## rhombohedral In3Al2N3As2 (space group No. 160), 1.5 GPa
LDA results
density of states within about 0.2 eV of the Fermi level: 0.181 states/eV per atom

## tetragonal Nb2VMn3 (space group No. 123), (110) in-plane biaxial strain of +2%
PBEsol results
density of states within about 0.2 eV of the Fermi level: 0.398 states/eV per atom
energy relative to the unstrained cell: 11.56 meV/atom
mean in-plane stress, positive in tension: 6.745 GPa

## WNb4 (space group C2/m)
HSE03 results
density of states within about 0.2 eV of the Fermi level: 1.006 states/eV per atom

## ScPdCuSn (space group F-43m)
MS-PBEl results
density of states within about 0.2 eV of the Fermi level: 0.353 states/eV per atom
mean Fermi velocity: 5.716 10⁵ m/s

## 1T-TiSe2
LDA results
density of states within about 0.2 eV of the Fermi level: 0.341 states/eV per atom
mean Fermi velocity: 4.464 10⁵ m/s

## tetragonal HfTiNbN3 (space group No. 107), 1.5 GPa
OFR2 results
density of states within about 0.2 eV of the Fermi level: 0.335 states/eV per atom

## hexagonal ScHf3Nb2 (space group No. 189), using the ScHf3Zr2 cell parameters
HSE06 results
density of states within about 0.2 eV of the Fermi level: 0.937 states/eV per atom

## tetragonal TiPtHg (space group No. 129)
HISS results
density of states within about 0.2 eV of the Fermi level: 0.455 states/eV per atom

## cubic Au3Ge (space group No. 221)
rSCAN results
density of states within about 0.2 eV of the Fermi level: 0.282 states/eV per atom

## Zr3Sb (space group Pm-3m)
rev-vdW-DF2 results
density of states within about 0.2 eV of the Fermi level: 1.389 states/eV per atom
mean Fermi velocity: 3.194 10⁵ m/s

## rhombohedral LaPt2Ga (space group No. 166)
WC+SOC results
density of states within about 0.2 eV of the Fermi level: 0.511 states/eV per atom
mean Fermi velocity: 5.270 10⁵ m/s

## hexagonal MoTaAlC (space group No. 186)
HISS+SOC results
density of states within about 0.2 eV of the Fermi level: 0.314 states/eV per atom

## orthorhombic Hf6TeSe3 (space group No. 38), (001) in-plane biaxial strain of +1.5%, no out-of-plane cell relaxation
LDA results
density of states within about 0.2 eV of the Fermi level: 0.387 states/eV per atom

## orthorhombic MgNiTh2N4 (space group No. 25)
mTASK results
density of states within about 0.2 eV of the Fermi level: 0.162 states/eV per atom

## RhTeS2 (space group C2/m), +2.4% biaxial strain in the (001) plane
HISS results
density of states within about 0.2 eV of the Fermi level: 0.260 states/eV per atom
mean Fermi velocity: 6.864 10⁵ m/s
energy relative to the unstrained cell: 14.67 meV/atom
mean in-plane stress, positive in tension: 4.552 GPa

## trigonal AgSb2 (space group No. 164), using the CdSb2 cell parameters
HSE06 results
density of states within about 0.2 eV of the Fermi level: 0.433 states/eV per atom
mean Fermi velocity: 8.025 10⁵ m/s

## monoclinic Ti2Nb4N3 (space group No. 8)
LAK results
density of states within about 0.2 eV of the Fermi level: 0.329 states/eV per atom

## orthorhombic Ba2CuO3 (space group No. 71), -0.5% strain applied along the [001] axis
PBEsol results
density of states within about 0.2 eV of the Fermi level: 0.115 states/eV per atom
energy relative to the unstrained cell: 0.172 meV/atom
uniaxial stress, positive in tension: -0.673 GPa

## hexagonal Au3Ag3Al2 (space group No. 189)
LDA results
density of states within about 0.2 eV of the Fermi level: 0.234 states/eV per atom

## cubic AgLaYAl (space group No. 216)
LAK results
density of states within about 0.2 eV of the Fermi level: 0.742 states/eV per atom
mean Fermi velocity: 2.465 10⁵ m/s

## tetragonal ScHfAuZn (space group No. 99)
r2SCAN results
remark: doubtful
density of states within about 0.2 eV of the Fermi level: 0.815 states/eV per atom
mean Fermi velocity: 2.802 10⁵ m/s

## tetragonal MgAuZn2 (space group No. 139)
r2SCAN results
density of states within about 0.2 eV of the Fermi level: 0.191 states/eV per atom
mean Fermi velocity: 11.15 10⁵ m/s
Drude plasma energy (mean over directions): 6.863 eV
Drude plasma energy (in the basal plane): 7.380 eV
Drude plasma energy (along c): 5.691 eV
resistivity times mean free path, ρλ (mean over directions): 13.37 10⁻¹⁶ Ω m²

## cubic Pd7Cd (space group No. 225), +2.4% strain applied along the [110] axis
HSE06 results
density of states within about 0.2 eV of the Fermi level: 1.042 states/eV per atom
energy relative to the unstrained cell: 1.770 meV/atom
uniaxial stress, positive in tension: 0.961 GPa

## tetragonal Ag2ZnPbTe4 (space group No. 82)
LDA results
density of states within about 0.2 eV of the Fermi level: 0.162 states/eV per atom
shear modulus (Hill average): 14.83 GPa
Young's modulus (Hill average): 40.43 GPa
elastic constant C11: 61.89 GPa
elastic constant C12: 44.44 GPa
elastic constant C13: 42.74 GPa